Calculated properties

r2SCAN meta-GGA predicts that KCO2N5 (No. 14) has a bulk-to-shear modulus ratio of 2.85, a compressional wave velocity of 3.29 km s⁻¹, a shear sound velocity of 1.61 km s⁻¹, a vm of 1.81 km s⁻¹, a Debye temperature (ΘD) of 223 K and a minimal lattice thermal conductivity (k_min) of 0.62 W/mK. r2SCAN meta-GGA gives ScAsO4 (No. 63) a bulk-to-shear modulus ratio of 1.66, a compressional wave velocity of 6.27 km s⁻¹, a shear sound velocity of 3.62 km s⁻¹, a vm of 4.02 km s⁻¹, a Debye temperature (ΘD) of 513 K and a minimal lattice thermal conductivity (k_min) of 1.4 W/mK.